{"formula": "baddeleyite-type HfO2", "case": "Mg–C defect pair (Mg(Hf)–C(O)), charge +1, spin 1/2, on the O site with 3 Hf at a mean 2.08 Å, about C1 symmetry, nucleus: O with 4 Hf at 2.12 to 2.27 Å and 1 O at 2.42 Å, 2.47 Å from the atom with the most spin", "xc": "r²SCAN on HSE06 geometries", "remark": "in a test radical the isotropic part was over 25% off the all-electron value", "¹⁷O Fermi contact term [MHz]": -11.7, "electron–nuclear dipolar coupling constant T for ¹⁷O (A∥ = A_iso + 2T) [MHz]": -3.13}
{"formula": "HfZrO4", "sg": "Pc", "case": "Sr on Hf's site next to Y on Hf's site, polar orthorhombic phase, Hf and Zr in alternate (001) planes, charge 0, spin 1/2, about C1 symmetry, nucleus: O with 2 Zr at 2.11 to 2.13 Å, 1 O at 2.30 Å and 1 Sr at 2.45 Å, with the most spin", "xc": "DD-PBE0 on HSE06 geometries", "remark": "a lower, rearranged state exists", "¹⁷O Fermi contact term [MHz]": -46.9, "electron–nuclear dipolar coupling constant T for ¹⁷O (A∥ = A_iso + 2T) [MHz]": -103, "¹⁷O quadrupolar coupling constant CQ [MHz]": -11.3, "Voronoi spin population of the atom [electrons]": 0.667}
{"formula": "α-quartz GeO2", "sg": "P3121", "case": "Y on Ge's site, charge +2, spin 3/2, about C1 symmetry, nucleus: O with 1 Ge at 1.83 Å and 1 Y at 2.27 Å, 2.92 Å from the atom with the most spin", "xc": "DD-PBE0 on HSE06 geometries", "remark": "a lower, rearranged state exists; a state with opposed spins is lower; the ground state is unsure", "¹⁷O Fermi contact term [MHz]": -16.6, "electron–nuclear dipolar coupling constant T for ¹⁷O (A∥ = A_iso + 2T) [MHz]": -44.8, "¹⁷O quadrupolar coupling constant CQ [MHz]": -14.8, "Voronoi spin population of the atom [electrons]": 0.916}
{"formula": "baddeleyite (ZrO2)", "case": "Ta–Al defect pair (Ta(Zr)–Al(Zr)), charge -1, spin 1/2, about C1 symmetry, nucleus: O with 3 Zr at 2.14 to 2.26 Å and 1 Ta at 2.21 Å, 2.21 Å from the atom with the most spin", "xc": "DFT-HSE06", "¹⁷O Fermi contact term [MHz]": 3.29, "electron–nuclear dipolar coupling constant T for ¹⁷O (A∥ = A_iso + 2T) [MHz]": -2.31, "¹⁷O quadrupolar coupling constant CQ [MHz]": -1.52, "asymmetry parameter of the electric-field-gradient (EFG) tensor": 0.49, "Voronoi spin population of the atom [electrons]": 0.035, "net p-electron spin within the atom's projector augmented-wave sphere [electrons]": -0.001}
{"formula": "α-quartz SiO2", "sg": "P3221", "case": "B on Si's site next to Zr on Si's site, charge 0, spin 1/2, about C1 symmetry, nucleus: O with 1 B at 1.48 Å and 1 Zr at 2.06 Å, with the most spin", "xc": "PBEsol on HSE06 geometries", "¹⁷O Fermi contact term [MHz]": -31.0, "electron–nuclear dipolar coupling constant T for ¹⁷O (A∥ = A_iso + 2T) [MHz]": -80.6, "¹⁷O quadrupolar coupling constant CQ [MHz]": -7.97, "Voronoi spin population of the atom [electrons]": 0.529}
{"formula": "zircon-type ZrSiO4", "case": "Y–P defect pair (Y(Zr)–P(Si)), charge +1, spin 1/2, about Cs symmetry, nucleus: O with 1 Si at 1.69 Å, 1 Zr at 2.28 Å and 1 Y at 2.50 Å, with the most spin", "xc": "DFT-HSE06", "¹⁷O Fermi contact term [MHz]": -45.4, "electron–nuclear dipolar coupling constant T for ¹⁷O (A∥ = A_iso + 2T) [MHz]": -112, "¹⁷O quadrupolar coupling constant CQ [MHz]": -12.4, "asymmetry parameter of the electric-field-gradient (EFG) tensor": 0.58, "Voronoi spin population of the atom [electrons]": 0.739, "net s-electron spin within the atom's projector augmented-wave sphere [electrons]": 0.011}
{"formula": "A-type La2O3", "case": "O–Ge defect pair (O(i)–Ge(La)), charge 0, spin 1/2, about C1 symmetry, nucleus: O with 1 Ge at 1.76 Å and 3 La at 2.55 to 3.11 Å, part of the defect, 2.19 Å from the atom with the most spin", "xc": "DD-PBE0 on HSE06 geometries", "remark": "this charge is never the stable one", "¹⁷O Fermi contact term [MHz]": -65.9, "electron–nuclear dipolar coupling constant T for ¹⁷O (A∥ = A_iso + 2T) [MHz]": -65.1, "¹⁷O quadrupolar coupling constant CQ [MHz]": 6.21, "Voronoi spin population of the atom [electrons]": 0.397}
{"formula": "MgO", "sg": "Fm-3m", "case": "Tc at the Mg position (Tc(Mg)), charge 0, spin 1/2, about D4h symmetry, nucleus: O with 5 Mg at 2.03 to 2.09 Å and 1 Tc at 2.21 Å, 2.21 Å from the atom with the most spin, mean of 2 alike", "xc": "DD-PBE0 on HSE06 geometries", "¹⁷O Fermi contact term [MHz]": 0.94, "electron–nuclear dipolar coupling constant T for ¹⁷O (A∥ = A_iso + 2T) [MHz]": -0.05, "¹⁷O quadrupolar coupling constant CQ [MHz]": -2.32, "Voronoi spin population of the atom [electrons]": -0.004}
{"formula": "cubic Y2O3", "sg": "Ia-3", "case": "N on O's site next to N on O's site, charge +1, spin 1/2, about C2 symmetry, nucleus: O with 4 Y at 2.23 to 2.35 Å, 3.52 Å from the atom with the most spin, mean of 2 alike", "xc": "DD-PBE0 on HSE06 geometries", "¹⁷O Fermi contact term [MHz]": -0.26, "electron–nuclear dipolar coupling constant T for ¹⁷O (A∥ = A_iso + 2T) [MHz]": -0.26, "¹⁷O quadrupolar coupling constant CQ [MHz]": 0.79, "Voronoi spin population of the atom [electrons]": 0.002}
{"formula": "alpha-Al2O3", "sg": "R-3c", "case": "vacancy–Hf defect pair (Va(Al)–Hf(Al)), charge +1, spin 3/2, about C1 symmetry, nucleus: O with 4 Al at 1.85 to 2.09 Å, 2.31 Å from the atom with the most spin", "xc": "DFT-HSE06", "remark": "the ground state is unsure", "¹⁷O Fermi contact term [MHz]": -10.8, "electron–nuclear dipolar coupling constant T for ¹⁷O (A∥ = A_iso + 2T) [MHz]": -7.81, "¹⁷O quadrupolar coupling constant CQ [MHz]": 3.41, "asymmetry parameter of the electric-field-gradient (EFG) tensor": 0.73, "Voronoi spin population of the atom [electrons]": 0.134, "net s-electron spin within the atom's projector augmented-wave sphere [electrons]": 0.005}
{"formula": "HfSiO4", "sg": "I4_1/amd", "case": "Ti–P defect pair (Ti(Hf)–P(Si)), charge -2, spin 1/2, about C1 symmetry, nucleus: O with 1 P at 1.56 Å and 1 Hf at 2.07 Å, 2.75 Å from the atom with the most spin", "xc": "PBEsol on HSE06 geometries", "¹⁷O Fermi contact term [MHz]": -14.3, "electron–nuclear dipolar coupling constant T for ¹⁷O (A∥ = A_iso + 2T) [MHz]": -2.41, "¹⁷O quadrupolar coupling constant CQ [MHz]": -5.28, "Voronoi spin population of the atom [electrons]": 0.020}
{"formula": "beta-Ga2O3", "case": "Mo at the Ga position (Mo(Ga)), charge 0, spin 3/2, on the Ga site with 6 O at a mean 2.00 Å, about Cs symmetry, nucleus: O with 2 Ga at 1.82 Å and 1 Mo at 2.06 Å, 2.06 Å from the atom with the most spin", "xc": "DD-PBE0 on HSE06 geometries", "¹⁷O Fermi contact term [MHz]": 1.66, "electron–nuclear dipolar coupling constant T for ¹⁷O (A∥ = A_iso + 2T) [MHz]": -1.74, "¹⁷O quadrupolar coupling constant CQ [MHz]": 6.04, "Voronoi spin population of the atom [electrons]": 0.092}
{"formula": "rutile TiO2", "sg": "P42/mnm", "case": "Ga on Ti's site next to a vacancy of O, charge +2, spin 1/2, about C1 symmetry, nucleus: O with 2 Ti at 1.90 to 2.01 Å and 1 Ga at 1.95 Å, 2.68 Å from the atom with the most spin", "xc": "PBEsol on HSE06 geometries", "¹⁷O Fermi contact term [MHz]": -0.92, "electron–nuclear dipolar coupling constant T for ¹⁷O (A∥ = A_iso + 2T) [MHz]": -4.57, "¹⁷O quadrupolar coupling constant CQ [MHz]": -2.79, "Voronoi spin population of the atom [electrons]": 0.027}
{"formula": "wurtzite ZnO", "sg": "P6_3mc", "case": "Na–Cu defect pair (Na(Zn)–Cu(Zn)), charge -1, spin 1/2, about Cs symmetry, nucleus: O with 3 Zn at 1.95 to 1.97 Å and 1 Cu at 2.00 Å, 2.0 Å from the atom with the most spin, mean of 2 alike", "xc": "r²SCAN on HSE06 geometries", "remark": "in a test radical the isotropic part was over 25% off the all-electron value", "¹⁷O Fermi contact term [MHz]": -21.0, "electron–nuclear dipolar coupling constant T for ¹⁷O (A∥ = A_iso + 2T) [MHz]": -9.88}